Simulation summary

crystal & functional & d(Ti_ads–Si_surf), shortest [angstrom] & shortest Ti(adsorbate)–Ti(surface) bond length [angstrom] & r(C–C) within the adsorbate [angstrom] & Ti–O bond distance in the adsorbate [angstrom] & C–O bond distance in the adsorbate [angstrom] \\
\hline
Ti(CH3CH(CH3)O) adsorbed on Si-terminated C54-TiSi2(111) & rev-vdW-DF2 & 2.58 & 2.75 & 1.52 & 1.78 & 1.43 \\